crystal, system, theory, remark, result
isolated HfO2(101) slab of 6 cation layers cleaved from the bulk polar orthorhombic Pmn21 phase, "indexed on a 3.4 × 5.1 × 3.8 Å cell, 1 H2O adsorbed on each face per 26 Å² cell, faces labelled by the as-cut polarization", r2SCAN on r2SCAN+rVV10 geometries, "the same calculation in r2SCAN+rVV10 missed its lab check; the film left that phase as it relaxed, and what it became depends on the search; rough, as the bare film leaves this phase", E_ads per H2O on the clean slab (negative if exothermic) -1.652 eV
"freestanding Hf0.5Zr0.5O2 membrane with (001) faces and 6 cation layers, derived from the tetragonal P42/nmc polymorph", "planes indexed in a 3.6 × 3.6 × 5.2 Å lattice, alternating hafnium and zirconium planes, oxygen adatoms bound as peroxide at 1 per 26 Å² on each face", PBEsol on r2SCAN+rVV10 geometries, not checked against measurements; the bare film is only metastable; it may have no barrier to the lower form; only metastable, "adsorption energy per O atom as peroxide, relative to the bare film and O2 (negative if favorable) -0.097 eV"
freestanding (111)-oriented cubic Fm-3m ZrO2 thin film with a thickness of 5 cation layers, "2 O removed per 45 Å² of each surface, with 2 F added in place of each", LDA on r2SCAN+rVV10 geometries, "not checked against measurements; the film left that phase as it relaxed, and what it became depends on the search; the bare film was held to its symmetry", "ΔE per O → 2 F exchange vs. the bare slab (HF in, H2O out, negative if favorable) -2.212 eV"